* La3Ag9Au2 (Immm): DFT-r2SCAN electrons per atom (filled shells, La 5d) 2.2, band centre from the Fermi level (filled shells, La 5d) -2.42 eV, electrons per atom (filled shells, La 4f) 0.2, band centre from the Fermi level (filled shells, La 4f) -2.19 eV, electrons per atom (filled shells, Ag 4d) 9.8, band centre from the Fermi level (filled shells, Ag 4d) -5.01 eV
* Sr2Ga7Si (P-4m2): DFT-r2SCAN mean interband ε2 from 800 to 2500 nm 25
* Sr2AgZn2 (C2/m): DFT-r2SCAN plasma frequency 3.32 eV, rms Fermi velocity 4.41 ×10⁵ m/s, resistivity times mean free path 21.8 ×10⁻¹⁶ Ω m², lowest plasma frequency 2.44 eV, highest plasma frequency 3.86 eV, resistivity times mean free path along best axis 16.4 ×10⁻¹⁶ Ω m²
* CsCo2S2 (I4/mmm): DFT-r2SCAN shear modulus 30.2 GPa, Young's modulus 75.3 GPa, Poisson ratio 0.25, density 5.03 g/cm³, hydrostatic bulk modulus 49.2 GPa, universal anisotropy index 0.20
* ScCo3Si2 (P6/mmm): DFT-r2SCAN reflectance (450 nm) 47 %, reflectance (550 nm) 46 %, reflectance (633 nm) 49 %, reflectance (650 nm) 51 %
* NaCu3F6 (Cmmm): DFT-HSE06 theoretical band gap 0.00 eV
* VFeRh2 (P4/mmm): DFT-r2SCAN mean Bader charge (V) 1.17 e, mean Bader charge (Fe) 0.43 e, mean Bader charge (Rh) -0.80 e
* Ag2ZnI4 (I-42m): r²SCAN+rVV10 electron mass (in the ab plane) 0.26 m_e, electron mass (along c) 0.29 m_e
* RbKHgCl4 (P2_1/m): r²SCAN+rVV10 hole mass (along b) 0.54 m_e
* Ac2GeBr2 (P-3m1): r²SCAN+rVV10 hole mass (in the ab plane) 0.79 m_e, hole mass (along c) 40 m_e
* K2RuCl6 (C2/m), 99Ru Mössbauer spectrum: r²SCAN+rVV10 isomer shift against Ru metal (Ru) -0.37 mm/s, quadrupole coupling (Ru) 1.53 mm/s, field gradient Vzz (Ru) 19.7 ×10²¹ V/m², field gradient's asymmetry (Ru) 0.11
* Cs3Tl2AgBr9 (P-3m1): r²SCAN+rVV10 band centre from the Fermi level (filled shells, Ag 4d) -3.44 eV, electrons per atom (filled shells, Br 4p) 5.5, band centre from the Fermi level (filled shells, Br 4p) -2.45 eV